[PBEsol on HSE06 geometries] m-zirconia, Cl replacing O paired with Y replacing Zr (Cl_O–Y_Zr), charge +1, spin 1/2, on the O site with 3 Zr at a mean 2.09 Å, about C1 symmetry, nucleus: Zr with 6 O at 2.04 to 2.23 Å and 1 Cl at 2.57 Å, 4.92 Å from the atom with the most spin (remark: this charge is never the stable one; the isotropic part lacks core polarization): ⁹¹Zr dipolar hyperfine term T (A∥ = a_iso + 2T) = -3.80 MHz
[DD-PBE0 on HSE06 geometries] HZO (HfZrO4) [Pc, #7], C replacing O paired with N replacing O (C_O–N_O), polar orthorhombic phase, Hf and Zr in alternate (001) planes, charge 0, spin 1/2, on the O site with 2 Hf and 2 Zr at a mean 2.19 Å and the O site with 2 Hf and 2 Zr at a mean 2.19 Å, about C1 symmetry, nucleus: Zr with 6 O at 2.01 to 2.77 Å, 1 N at 2.17 Å and 1 C at 2.20 Å, 2.2 Å from the atom with the most spin (remark: the isotropic part lacks core polarization): ⁹¹Zr dipolar hyperfine term T (A∥ = a_iso + 2T) = -0.63 MHz